First-principles data

| Crystal | Space group | Method | Result |
|---|---|---|---|
| monoclinic AuCsSe2S | C2/c | r2SCAN+rVV10 | mean Bader basin volume (Cs) 37.1 Å³; mean Bader basin volume (Au) 28.6 Å³; mean Bader basin volume (Se) 29.0 Å³; mean Bader basin volume (S) 27.1 Å³ |
| MgPd8Sn2 | Immm | r2SCAN | mean Bader basin volume (Mg) 5.5 Å³; mean Bader basin volume (Pd) 18.1 Å³; mean Bader basin volume (Sn) 15.5 Å³ |
| Pa2PuO7 | R-3m | r2SCAN | mean Bader basin volume (Pa) 15.1 Å³; mean Bader basin volume (Pu) 15.3 Å³; mean Bader basin volume (O) 12.7 Å³ |
| monoclinic Cr2Sc2C3 | C2/m | r2SCAN | mean Bader basin volume (Sc) 10.3 Å³; mean Bader basin volume (Cr) 11.2 Å³; mean Bader basin volume (C) 13.3 Å³ |